Simulation summary

NiCo in Pm-3m
functional: LDA
remark: doubtful: it includes the strain energy of another functional's geometry
ΔEf: 0.19 eV per atom